DFT results

- CH3C(CH)O* dissociation to CH3C(C)O* + H* at the (110) surface of molybdenum: optB88-vdW//rev-vdW-DF2 (remark: the same calculation in rev-vdW-DF2 missed its lab check) activation energy (Ea) relative to the adsorbed reactant state 0.73 eV
- the reaction Rh(acac)(cod)* → Rh(CH3C(O)CHC(CH2)O)(cod)* + H* on Rh(111) precovered with 5.1 H per nm², 1.57 nm² cell, acac: acetylacetonate, cod: 1,5-cyclooctadiene: optB88-vdW//rev-vdW-DF2 (remark: the same calculation in rev-vdW-DF2 missed its lab check on clean surfaces' barriers) activation energy (Ea) relative to the adsorbed reactant state 0.56 eV, difference in gas-referenced transition-state energy between the covered and clean surfaces (covered − clean) 0.10 eV
- the reaction CH3CH2C(C)O* → CH3CHC(C)O* + H* on Ru(10-15): optB88-vdW//rev-vdW-DF2 (remark: the same calculation in rev-vdW-DF2 missed its lab check) activation energy (Ea) relative to the adsorbed reactant state 0.45 eV
- the reaction CHOH* → COH* + H* on W(110): r2SCAN+rVV10//rev-vdW-DF2 (remark: the same calculation in rev-vdW-DF2 missed its lab check) activation energy (Ea) relative to the adsorbed reactant state 0.15 eV
- elementary step CH4* + * → CH3* + H* on Al3Ti(110) with Al termination: RPBE//rev-vdW-DF2 activation energy (Ea) relative to the adsorbed reactant state 1.85 eV, TS energy vs. gas-phase reactant 1.90 eV
- elementary step RuH2(PF3)* + * → RuH(PF3)* + H* on RuAl(100) with Al termination: RPBE//rev-vdW-DF2 activation energy (Ea) relative to the adsorbed reactant state 1.10 eV
- reaction tmm* → CH2C(CH)CH2* + H* on Ru/Si-terminated CsCl-type RuSi(110), tmm: trimethylenemethane: r2SCAN+rVV10//rev-vdW-DF2 (remark: the same calculation in rev-vdW-DF2 missed its lab check) activation energy (Ea) relative to the adsorbed reactant state 1.05 eV
- the reaction Mo((CH3)3CN)2(N(CH3)2)2* → Mo((CH3)3CN)2(CH3NCH2)(N(CH3)2)* + H* on Si-terminated Mo3Si(110): RPBE//rev-vdW-DF2 (remark: the reactant is unbound in this method, so this means little) activation energy (Ea) relative to the adsorbed reactant state 0.85 eV
- surface reaction AlFI3_ads → AlFI2_ads + I_ads on RhAl(110), Al/Rh termination: RPBE//rev-vdW-DF2 (remark: an adsorbate has partly split; the barrier may be too low, as DFT didn't follow the whole path) activation energy (Ea) relative to the adsorbed reactant state 0.14 eV
- reaction SiIN(CH3)2* → N(CH3)2* + SiI* on Si/Ti-terminated C54-TiSi2(131) (axes a < b < c): RPBE//rev-vdW-DF2 (remark: a bond is so stretched that an adsorbate may be little more than its pieces; the barrier may be far too high, as the path may not begin at the reactant's lowest pose) activation energy (Ea) relative to the adsorbed reactant state 1.62 eV
- C2H6* → 2 CH3* on Al-terminated Al3Ta(110): r2SCAN+rVV10//rev-vdW-DF2 (remark: the same calculation in rev-vdW-DF2 missed its lab check) activation energy (Ea) relative to the adsorbed reactant state 2.72 eV, TS energy vs. gas-phase reactant 2.51 eV
- elementary step MoONCl3* → MoOCl3* + N* over Mo/N-terminated β-Mo2N(001): r2SCAN+rVV10//rev-vdW-DF2 (remark: the same calculation in rev-vdW-DF2 missed its lab check; the saddle has no imaginary mode on a rigid slab; the program warned about an electronic state) activation energy (Ea) relative to the adsorbed reactant state 1.69 eV
- the reaction SiClOCH(CH2N(CH3)2)(CH3)* → dmap* + SiCl* on Ni/Si-terminated NiSi(111), dmap: 1-dimethylamino-2-propoxide: RPBE//rev-vdW-DF2 (remark: the saddle has no imaginary mode on a rigid slab; the barrier may be too low, as DFT didn't follow the whole path) activation energy (Ea) relative to the adsorbed reactant state 0.39 eV
- the reaction SiH2CH3* → SiHCH3* + H* on Si-terminated PtSi(011) (axes b < a < c): r2SCAN+rVV10//rev-vdW-DF2 (remark: the same calculation in rev-vdW-DF2 missed its lab check) activation energy (Ea) relative to the adsorbed reactant state 0.69 eV
- HCHO* dissociation to HCO* + H* at the (211) surface of iridium: optB88-vdW//rev-vdW-DF2 (remark: the same calculation in rev-vdW-DF2 missed its lab check) activation energy (Ea) relative to the adsorbed reactant state 0.21 eV, TS energy vs. gas-phase reactant -1.54 eV
- reaction C2H6* → 2 CH3* on Al-terminated γ-TiAl(110): r2SCAN+rVV10//rev-vdW-DF2 (remark: the same calculation in rev-vdW-DF2 missed its lab check; the slab's lower magnetic state isn't used) activation energy (Ea) relative to the adsorbed reactant state 2.97 eV, TS energy vs. gas-phase reactant 2.78 eV
- the reaction Ti(cyclo[CCHCHCHCH])Cl3* → TiCl3* + cyclo[CCHCHCHCH]* on N/Ti-terminated TiN(100): r2SCAN+rVV10//rev-vdW-DF2 (remark: the same calculation in rev-vdW-DF2 missed its lab check; close to its periodic image, so may depend on the cell's size) activation energy (Ea) relative to the adsorbed reactant state 2.25 eV
- the reaction Co(PF3)* → Co* + PF3* on Co/Si-terminated CoSi(100) precovered with 15.4 Si per nm², 1.17 nm² cell: r2SCAN+rVV10//rev-vdW-DF2 (remark: the same calculation in rev-vdW-DF2 missed its lab check on clean surfaces' barriers; the surface itself rearranges; the layer rearranges into a higher form than its reference, and a lower one may exist; the barrier may be too high, as the path starts above the reactants' lowest state; the slab's lower magnetic state isn't used) activation energy (Ea) relative to the adsorbed reactant state 1.08 eV, reverse barrier referenced to the products adsorbed separately 0.50 eV
- elementary step SiClCH2CHCH2* → CH2CHCH2* + SiCl* on Ni-terminated δ-phase Ni2Si(100) (b < a < c setting): optB88-vdW//rev-vdW-DF2 (remark: the same calculation in rev-vdW-DF2 missed its lab check; the surface itself rearranges) activation energy (Ea) relative to the adsorbed reactant state 0.70 eV
- (C5H5)Al(N(CH3)2)(a) → Al(N(CH3)2)(a) + C5H5(a) over Al/Co-terminated CoAl(110): RPBE//rev-vdW-DF2 activation energy (Ea) relative to the adsorbed reactant state 0.28 eV
- aluminum–ligand bond scission Al(CH3CH(CH2)CH3)Br2* → AlBr2* + CH3CH(CH2)CH3* on Al/Sc-terminated Al3Sc(111): rev-vdW-DF2 (remark: this method missed its lab check) activation energy (Ea) relative to the adsorbed reactant state 1.06 eV, TS energy vs. gas-phase reactant -1.06 eV
- cyclo[CH(SiI)CHCHCHCH]* → Cp(ads) + SiI* on the Si-terminated (111) surface of CoSi2: RPBE//rev-vdW-DF2 activation energy (Ea) relative to the adsorbed reactant state 0.33 eV
- AlCl2* dissociation to AlCl* + Cl* at the (0001) surface of cobalt: r2SCAN+rVV10//rev-vdW-DF2 (remark: the same calculation in rev-vdW-DF2 missed its lab check; the top lies below the separated reactants or products) activation energy (Ea) relative to the adsorbed reactant state -0.01 eV
- reaction CHNH2* → CHNH* + H* on Si-terminated ZrSi2(021) (axes c < a < b): rev-vdW-DF2 (remark: this method missed its lab check) activation energy (Ea) relative to the adsorbed reactant state 0.82 eV